Computed values

Formula	Space group	Case	Functional	Remark	Result
tetragonal WZrSe5	#107	at 1.5 GPa	GFN1-xTB (tight binding)	-	near-Fermi-level density of states (DOS, window half-width ≈ 0.2 eV) 0.492 states/eV per atom
cubic AlGaMo6	#200	-	GGA-PBEsol	-	near-Fermi-level density of states (DOS, window half-width ≈ 0.2 eV) 0.444 states/eV per atom
half-Heusler BiCuMg	-	+0.75% biaxial strain in the (110) plane	revPBE	-	near-Fermi-level density of states (DOS, window half-width ≈ 0.2 eV) 0.195 states/eV per atom; Fermi-surface average of v_F 7.607 10⁵ m/s
Mn6AlGaC2	Fm-3m	+1.6% uniaxial strain along [111]	GGA-PBE	doubtful	near-Fermi-level density of states (DOS, window half-width ≈ 0.2 eV) 0.738 states/eV per atom
cubic Hg3Sb2P4	#215	-	GGA-PBEsol	doubtful	near-Fermi-level density of states (DOS, window half-width ≈ 0.2 eV) 0.163 states/eV per atom
orthorhombic NiPtCo3Fe5	#38	+2% biaxial strain in the (001) plane	LDA (VWN)	-	near-Fermi-level density of states (DOS, window half-width ≈ 0.2 eV) 1.233 states/eV per atom; spin polarisation near the Fermi level -23.00 %; highest spin moment of any atom 2.604 μ_B
trigonal AlAuTe2	#156	-3.6% biaxial strain in the (0001) plane	GGA-PBEsol	-	near-Fermi-level density of states (DOS, window half-width ≈ 0.2 eV) 0.283 states/eV per atom; Fermi-surface average of v_F 3.657 10⁵ m/s; strain energy 18.09 meV per atom; mean in-plane stress σ_∥ (positive = tensile) -2.626 GPa
Rb2WCl6	Fm-3m	-	r²SCAN	-	near-Fermi-level density of states (DOS, window half-width ≈ 0.2 eV) 1.246 states/eV per atom; polycrystalline shear modulus in the Voigt-Reuss-Hill approximation 8.15 GPa; polycrystalline Young's modulus (Hill) 20.91 GPa; elastic stiffness c11 23.27 GPa; elastic stiffness c12 12.51 GPa; elastic stiffness c44 10.76 GPa
tetragonal Sn3C2Ge	#119	+2% uniaxial strain along [110]	GGA-PBE	doubtful	near-Fermi-level density of states (DOS, window half-width ≈ 0.2 eV) 0.077 states/eV per atom
hexagonal Co3Cr3Ge2	#187	-	DFT-LDA	-	near-Fermi-level density of states (DOS, window half-width ≈ 0.2 eV) 1.188 states/eV per atom
orthorhombic PtRu3	#25	-	GGA-PBE	-	near-Fermi-level density of states (DOS, window half-width ≈ 0.2 eV) 1.151 states/eV per atom; Fermi-surface average of v_F 3.647 10⁵ m/s
monoclinic Ti3HfN4	#12	-3% biaxial strain in the (100) plane	r²SCAN	-	near-Fermi-level density of states (DOS, window half-width ≈ 0.2 eV) 0.386 states/eV per atom; mean in-plane stress σ_∥ (positive = tensile) -17.85 GPa
hexagonal NbFeS4	#187	+1.5% biaxial strain in the (0001) plane	vdW-DF2	-	near-Fermi-level density of states (DOS, window half-width ≈ 0.2 eV) 0.723 states/eV per atom; spin polarisation near the Fermi level -21.88 %; highest spin moment of any atom 1.682 μ_B
tetragonal SnAs2Te4	#119	on the lattice of SnSb2Te4	GGA-PBEsol	-	near-Fermi-level density of states (DOS, window half-width ≈ 0.2 eV) 0.712 states/eV per atom
α-AuO2F6	-	at 4.5 GPa	r2SCAN+D3(BJ)	doubtful: the average over energy may be far from the value at the Fermi level itself, and can even change the other way	near-Fermi-level density of states (DOS, window half-width ≈ 0.2 eV) 0.688 states/eV per atom
orthorhombic RhCoRu2	#25	-	r²SCAN	not the ground state	near-Fermi-level density of states (DOS, window half-width ≈ 0.2 eV) 1.068 states/eV per atom; Fermi-surface average of v_F 3.595 10⁵ m/s; spin polarisation near the Fermi level 13.79 %; highest spin moment of any atom 1.753 μ_B
trigonal SnSi2Ge3	#156	-	GGA-PBEsol	-	near-Fermi-level density of states (DOS, window half-width ≈ 0.2 eV) 0.023 states/eV per atom
face-centered cubic Ta	-	-	AM05	-	near-Fermi-level density of states (DOS, window half-width ≈ 0.2 eV) 1.198 states/eV per atom; Fermi-surface average of v_F 5.715 10⁵ m/s
tetragonal Co2KSbAs	#107	-2.25% uniaxial strain along [001], other dimensions held	DFT-LDA	-	near-Fermi-level density of states (DOS, window half-width ≈ 0.2 eV) 0.434 states/eV per atom
trigonal GeTa2C2Sn	#156	+1% biaxial strain in the (0001) plane, other dimensions held	GGA-PBE	-	near-Fermi-level density of states (DOS, window half-width ≈ 0.2 eV) 0.544 states/eV per atom; strain energy 3.128 meV per atom; mean in-plane stress σ_∥ (positive = tensile) 2.692 GPa
Ti2W3	C2/m	-	GGA-PBEsol	-	near-Fermi-level density of states (DOS, window half-width ≈ 0.2 eV) 1.065 states/eV per atom
orthorhombic Fe5Mn3	#35	at 12 GPa	GGA-PBEsol	-	near-Fermi-level density of states (DOS, window half-width ≈ 0.2 eV) 1.308 states/eV per atom; spin polarisation near the Fermi level 38.74 %; highest spin moment of any atom 2.048 μ_B
tetragonal AlCuRbN2	#115	+0.5% biaxial strain in the (001) plane	AM05	-	near-Fermi-level density of states (DOS, window half-width ≈ 0.2 eV) 0.575 states/eV per atom; spin polarisation near the Fermi level 20.44 %; highest spin moment of any atom 0.216 μ_B
Hf2ZrSe6	Immm	-	GGA-PBE	-	near-Fermi-level density of states (DOS, window half-width ≈ 0.2 eV) 0.320 states/eV per atom
orthorhombic Pb3Si5	#38	on the lattice of Sn3Si5	PW91	-	near-Fermi-level density of states (DOS, window half-width ≈ 0.2 eV) 0.154 states/eV per atom
rhombohedral Al2Se2Te	#160	-	rev-vdW-DF2	-	near-Fermi-level density of states (DOS, window half-width ≈ 0.2 eV) 0.212 states/eV per atom
rhombohedral Si5Ge3Sn2	#160	at 2 GPa	DFT-LDA	-	near-Fermi-level density of states (DOS, window half-width ≈ 0.2 eV) 0.151 states/eV per atom
Mn2PCl	P3m1	spins alternating (0001) planes	revPBE	-	near-Fermi-level density of states (DOS, window half-width ≈ 0.2 eV) 0.695 states/eV per atom; Fermi-surface average of v_F 1.669 10⁵ m/s; spin polarisation near the Fermi level 3.54 %; highest spin moment of any atom 3.365 μ_B
monoclinic Ni3Te2	#11	+1% biaxial strain in the (001) plane, other dimensions held	DFT-LDA	-	near-Fermi-level density of states (DOS, window half-width ≈ 0.2 eV) 0.831 states/eV per atom
orthorhombic Re2WTaP4	#38	-	revTPSS	-	near-Fermi-level density of states (DOS, window half-width ≈ 0.2 eV) 0.489 states/eV per atom
tetragonal Ga2PbTe4	#119	-	GGA-PBE	-	near-Fermi-level density of states (DOS, window half-width ≈ 0.2 eV) 0.636 states/eV per atom
orthorhombic Pb3Sn3Si2	#25	at 0.5 GPa	GGA-PBE	-	near-Fermi-level density of states (DOS, window half-width ≈ 0.2 eV) 0.178 states/eV per atom